{"compound": "SrFe2P4O14", "space_group": "#2", "system": "-1.5% biaxial strain in the (001) plane", "method": "GGA-PBEsol", "remark": "not the ground state", "maximum local spin moment [Bohr magnetons]": 4.077, "strain-induced change in total energy [meV atom⁻¹]": 2.843, "average in-plane stress (tensile positive) [GPa]": -2.175}
{"compound": "TiSiC2", "space_group": "P3m1", "system": "-1.2% biaxial strain in the (0001) plane", "method": "HSE06 hybrid DFT", "calculated electronic band gap [eV]": 1.6}
{"compound": "Hf6GaPb", "space_group": "#200", "system": "on the lattice of Ta6GaPb", "method": "revPBE", "DOS within ~0.2 eV of E_F [states/eV per atom]": 0.983}
{"compound": "KNaHI", "space_group": "#99", "method": "GGA-PBE", "a-axis lattice constant [angstrom]": 4.275, "length of lattice vector c [angstrom]": 7.189, "ρ [g/cm³]": 2.401, "mean nearest-neighbor separation [angstrom]": 2.656}
{"compound": "V2CoNiSi8", "space_group": "R3m", "system": "+1% biaxial strain in the (0001) plane", "method": "GGA-PBEsol", "DOS within ~0.4 eV of E_F [states/eV per atom]": 0.469}
{"compound": "ScNbP2Br2", "space_group": "#6", "method": "HSE06 hybrid DFT", "calculated electronic band gap [eV]": 1.2}
{"compound": "WMoS4", "system": "sheet, -0.75% uniaxial strain along a shortest lattice vector", "method": "GGA-PBEsol", "reciprocal of the direction-averaged inverse hole effective mass [mₑ]": 0.495, "strain-induced change in total energy [meV atom⁻¹]": 0.822, "2D uniaxial stress σ (positive in tension) [N/m]": -1.091}
{"compound": "Ba2CaTeO6", "space_group": "#87", "method": "DFT-LDA", "mean atomic volume [A^3/atom]": 14}